{"formula": "mitrofanovite Pt3Te4", "case": "Zr-for-Pt substitution (next to 3 Pt and 3 Te), 1-in-12 replacement", "xc": "optB88-vdW", "DOS near EF (about ±0.4 eV) [states/eV per atom]": 0.389}
{"formula": "BaTiAs2O8", "sg": "P-3, trigonal", "case": "Cl-for-O substitution (4-fold site), 1-in-24 replacement", "xc": "rVV10", "total spin moment ms of the cell [μB]": 1, "maximum local spin moment [μB]": 0.218}